With ωB97M-V/C-PCM//B3LYP-D4, we obtain for the aqueous-phase oxidation of Si(OH)2-Si at its Si-Si bond (edge site, H-passivated Si10 cluster, (100) model) by H2O2 with NH3 (3 further explicit waters, etchant at 1 mol/L, its parts already together, multistep oxidation) (remark: this method missed its lab check; the change with temperature is unreliable) a log10 k (Eyring, per bond, k in s⁻¹, 80 °C, 1 M preassociated etchant) of 3.0.
With r²SCAN-D4/SMD//B3LYP-D4, we obtain for neutral hydrolysis of the Hf–N bond of HfF3-NHHf(OH)3 (a model cluster for the oxidized hafnium nitride surface) in water (3 further explicit waters, in pure water, hydrolysis) (remark: this method missed its lab check; the change with temperature is unreliable; the metal has fewer neighbors than in many solids, so may react far more easily than its film; the metal may hold too few waters; ωB97M-V's barriers on metals are below measured ones; forms with a further bridge, which can be much lower, were left out) a lg(k/s⁻¹) per bond from Eyring theory in pure H2O at 80 °C of 4.5 and a lg(k/s⁻¹) per bond from Eyring theory in pure H2O at 160 °C of 6.3.